Simulation summary

Task: estimate the r2SCAN+rVV10 on rescaled rev-vdW-DF2 geometries result for RuSi(110) (CsCl prototype, Ru/Si termination) with In on one Si site 4.2 Å deep (remark: the same calculation in rev-vdW-DF2 missed its lab check on pure metals).
Answer: substitution energy E_sub with InH3 gas minus 3/2 H2 as the In reservoir and solid Si as the Si reservoir 0.11 eV

Task: estimate the a collision-limit estimate on CCSD(T)//PBE0-D3(BJ) result for the gas-phase reaction Mo(OH)4 → Mo(OH)3 + OH (remark: not checked against measurements).
Answer: upper bound on log10(k∞/s⁻¹) at 200 °C -20.6, upper bound on log10(k∞/s⁻¹) at 300 °C -14.0 and upper bound on log10(k∞/s⁻¹) at 400 °C -9.3

Q: What does ωB97X-D3(BJ) give for gaseous PCl2(SMe)⁻ (doublet, anion of: dichloro(methanethiolato)phosphine)?
A: The P Hirshfeld charge is 0.01 e, the minimum Hirshfeld charge on a single Cl atom is -0.43 e, the most positive stockholder (Hirshfeld) charge of any Cl atom is -0.41 e, the Hirshfeld charge on the methanethiolato ligand is -0.17 e, the Hirshfeld ρ_s(P) is 0.73 and the Hirshfeld spin density on each chlorine atom is 0.05.

Q: What does transition-state theory on HSE06-D3(BJ)//r2SCAN+rVV10 give for a full inhibitor layer of pyridine (bound by pyridine → pyridine*) on amorphous Ta2O5 surface bearing 4.7 OH groups per nm² (1.27 nm² surface unit cell, packing density 1.6 molecules/nm²) (remark: r2SCAN+rVV10 missed its lab check on layers' densities and losses; one more molecule would fit; one patch of a glass that a learned potential made; the slab has a lower form)?
A: The decadic logarithm of the molecular desorption rate constant in s⁻¹ at 150 °C is 2.9, the decadic logarithm of the molecular desorption rate constant in s⁻¹ at 250 °C is 5.7, the decadic logarithm of the molecular desorption rate constant in s⁻¹ at 350 °C is 7.5 and the decadic logarithm of the molecular desorption rate constant in s⁻¹ at 450 °C is 8.8.

Task: estimate the DFT-r2SCAN result for substitutional Au in diamond cubic silicon (M_tot = 1 μ_B at q = 0, M_tot = 0 μ_B at q = -1) (remark: the spin is unsure; this method missed its lab check).
Answer: transition level ε(0/-) measured from the VBM 0.46 eV and transition level ε(0/-) measured down from the CBM 0.31 eV
In the lab, Si (Fd-3m) shows a defect level above the valence band of 0.57 eV (for Au, acceptor) and a defect level below the conduction band of 0.54 eV (for Au, acceptor).

Task: estimate the HSE06 on r2SCAN geometries result for a Zn atom (with a share of the trapped electrons; neighbours O at 1.98, 2.01 and 2.08 Å; nearest metal Ga at 2.50 Å; 1.42 Å from the defect) at an O vacancy holding one H (charge -1; as H on metal; the missing O was bonded to 2 Ga and 1 Zn; nearest metals Zn at 1.4 Å, Ga at 1.4 Å, Ga at 2.0 Å, Zn at 3.4 Å and Zn at 3.7 Å) in InGaZnO4 (amorphous, quench rate = 3 K/ps) (remark: such values missed their lab check; a learned potential made the glass; it may ionize in a larger cell; metals trap two of the electrons, and in HSE06 such forms are almost never as stable as charge +1).
Answer: ⁶⁷Zn quadrupolar coupling constant C_Q -14.5 MHz and asymmetry η_Q of the quadrupole coupling tensor 0.22

Q: What does DFT-r2SCAN give for an In atom (with a share of the trapped electrons; neighbours O at 2.08, 2.11, 2.21 and 2.42 Å; nearest metal In at 2.91 Å; 3.49 Å from the defect) at interstitial H (charge -1; as a hydroxyl; nearest metals Ga at 2.4 Å, In at 2.4 Å, Zn at 2.6 Å, In at 2.8 Å and In at 3.1 Å) in amorphous In-Ga-Zn oxide (In:Ga:Zn = 10:1:1) (remark: such values missed their lab check, which had only other elements; a learned potential made the glass; metals trap two of the electrons, and in HSE06 such forms are almost never as stable as charge +1; includes a lasting rearrangement of the glass; the sign means little, as η is near 1)?
A: The ¹¹⁵In nuclear quadrupole coupling constant (C_Q) is 113 MHz and the asymmetry η_Q of the quadrupole coupling tensor is 1.

Q: What does DFT-r2SCAN give for H on N's site in alpha-Si3N4 [P31c] (on the 2a site with 3 Si neighbours at a mean 1.73 Å)?
A: The nearest-neighbour H–Si distance, charge state -2 is 1.53 Å, the off-centre displacement of the H atom at charge -2 is 1.18 Å, the nearest-neighbour H–Si distance, charge state -4 is 1.51 Å and the off-centre displacement of the H atom at charge -4 is 1.44 Å.

Q: What does HSE06-D3(BJ)//r2SCAN+rVV10 give for the reaction O-H* + Si2Cl6 → O-Si(SiCl3)Cl2* + HCl (first ligand exchange; SiCl3 = trichlorosilyl) on hydroxylated α-Al2O3(0001), with 15.3 bridging OH per nm² (1.37 nm² cell) (remark: r2SCAN+rVV10 missed its lab check on barriers)?
A: The apparent activation energy (TS relative to the separated reactants) is 0.02 eV.

Q: What does r2SCAN+rVV10 give for 1H-MoS2 monolayer, free-standing, with one top-side S point vacancy and one Cr atom (remark: not checked against measurements; assumes that the spin changes freely)?
A: The E_a for penetration of the sheet from above, from the landing site is 3.78 eV and the activation energy for passing through the sheet from below, starting from the landing site is 2.78 eV.

Q: What does rev-vdW-DF2//r2SCAN+rVV10 give for the reaction GeH4 → GeH3* + H* (dissociative adsorption) on bare Ir(111) (1.02 nm² cell) (remark: not checked against measurements; other bonds change too)?
A: The reaction energy from separated reactants to product is -2.26 eV.

Q: What does r2SCAN+rVV10 give for a free-standing (001) slab of polar orthorhombic (Pca21) ZrO2 with 6 cation layers (polar axis c, with 1 × (O²⁻ added on the positive face and O²⁻ taken off on the negative face) per 27 Å² cell, faces named by its polarization as cut) (remark: not checked against measurements; the film left that phase as it relaxed, and what it became depends on the search)?
A: The surface excess energy per unit area relative to the parent crystal, averaged over both sides is 1.910 J/m^2, the E − E(bulk monoclinic P21/c) is 565.1 meV per cation and the ΔE_vac (P+ surface minus P− surface) is -0.27 eV.